Computed values

Ca<sub>3</sub>Zn<sub>9</sub>Al<sub>2</sub> [#71], (011) slab, terminated by half a layer of Zn, with Zn and CaZnAl beneath / r2SCAN / tensile surface stress averaged over directions: 0.1 N/m
MgBeSn<sub>2</sub>As<sub>4</sub> [#82], (001) slab, terminated by half a layer of As, with BeSn beneath, from the bulk band edges / HSE06 / ionization energy: 5.5 eV
Dy<sub>3</sub>GaS<sub>6</sub> [#36], (110) slab, S-terminated, with Dy beneath / r2SCAN / surface energy: 0.6 J/m2
orthorhombic SiAs<sub>2</sub> [#55], Sn<sub>As</sub> defect, 4h site at (0.1, 0.61, 0.5), under the most favorable growth conditions for the defect / r2SCAN+rVV10 with HSE06 band edges / formation energy with Fermi level in mid gap: 0.61 eV
olivine-type Tm<sub>2</sub>ZnS<sub>4</sub>, (110) slab, terminated by 2 S, with ZnS<sub>2</sub> beneath, from the bulk band edges / HSE06 (remark: 4f levels left out) / ionization energy: 7.1 eV
1T-HfSe2 [P-3m1], interstitial H / r2SCAN+rVV10 with HSE06 band edges / transition level above valence band (+1/-1): 0.76 eV / transition level below conduction band (+1/-1): 0.39 eV
Sr<sub>3</sub>CuIrO<sub>6</sub> [#15], (110) slab, SrO-terminated, with O beneath, from the bulk band edges / r2SCAN / ionization energy: 3.3 eV
beta-Sr<sub>2</sub>CrO<sub>4</sub>, (100) slab, O-terminated, with Sr (out of SrO) and SrO beneath, from the bulk band edges / r2SCAN+U / ionization energy: 3.2 eV
MnPt<sub>3</sub>O<sub>8</sub> [#166], (0001) slab, terminated by 4 O, with MnPt<sub>3</sub> beneath, from the bulk band edges / r2SCAN+rVV10 / ionization energy: 7.5 eV
ScAl<sub>3</sub>C<sub>3</sub> [#194], (10-10) slab, terminated by Al<sub>2</sub>C (out of Al<sub>3</sub>C<sub>3</sub>), with AlC<sub>2</sub> (out of Al<sub>3</sub>C<sub>3</sub>) and 2 Sc beneath / r2SCAN / outer atoms move out from slab middle (Al): -0.23 Å / outer atoms move out from slab middle (C): -0.03 Å
LiBeP [#129], Be<sub>Li</sub> defect / HSE06 / transition level above valence band (+1/0): 1.57 eV / transition level below conduction band (+1/0): 0.20 eV / transition level above valence band (0/-1): 1.70 eV / transition level below conduction band (0/-1): 0.07 eV
tetragonal ZrO<sub>2</sub>, diffusion of O-site F via O vacancies, +3 charge state / CCSD(T) embedded in RPA+ (remark: The guest and the vacancy have formal charges of one sign, so they may repel, and be kept together only by the definition; this method missed its lab check) / migration barrier (within the (0 0 1) plane): 0.61 eV
gamma-Sn<sub>3</sub>N<sub>4</sub>, Fe<sub>Sn</sub> defect, Wyckoff 16d, x = 0.5, y = 0.5, z = 0.5 / HSE06 (remark: further charges may be stable) / transition level above valence band (+1/0): 0.47 eV / transition level below conduction band (+1/0): 1.17 eV / transition level above valence band (0/-1): 1.01 eV / transition level below conduction band (0/-1): 0.62 eV
YAl3N4 [Cm], Al on Y's site, in the growth that favours it most / r2SCAN with HSE06 band edges (remark: Its formation energy is below zero at every Fermi level, so either the crystal takes up this defect in bulk, or a competing phase that would limit it isn't listed) / formation energy with Fermi level in mid gap: -2.12 eV
CdZnTe2 [Cm], Al on Zn's site, site 2a at 0.75 0 0.42, in the growth that favours it most / r2SCAN+rVV10 with HSE06 band edges / formation energy with Fermi level at valence band top (charge +1): -0.84 eV / formation energy with Fermi level at valence band top (charge 0): 0.98 eV / formation energy with Fermi level at valence band top (charge -1): 2.99 eV
SiGe, H migration by the interstitial mechanism, ordered zinc-blende, charge +1 / r2SCAN / migration barrier (in all three dimensions): 0.63 eV